orthorhombic Mo2C, point defect N_C, on 1 of 8 sublattice sites
functional: GGA-PBEsol
N(E) within ~0.4 eV of E_F: 0.585 states/eV per atom

CuRu2Nb in P4/mmm, point defect Ag_Ru, on 1 of 16 sublattice sites
functional: GGA-PBEsol
N(E) within ~0.4 eV of E_F: 0.811 states/eV per atom

NbTa11(010) surface in Cmmm, film 20.9 angstroms in thickness
functional: GGA-PBEsol
work function φ: 4.86 eV

ZnCdMg2O4 in Pm, neutral point defect V_O (site 1 of 8), 64-atom cell, μ_i = μ_i(pure element)
functional: GGA-PBEsol
defect formation enthalpy ΔH_f: 2.76 eV